DFT results

NbSiC2(11-20) surface (R3m, #160), 9.6 Å thick film; PBE; density of states within about 0.2 eV of the Fermi level: 0.322 states/eV per atom